{"compound": "H2 adsorbed on bare cubic TaN(100), distorted", "system": "coverage 0.65 per nm², intact", "method": "rev-vdW-DF2", "remark": "the thin slab distorts; the surface is metastable, as it has a lower form", "min. d(H–Ta), adsorbate H to surface Ta [Å]": 2.22}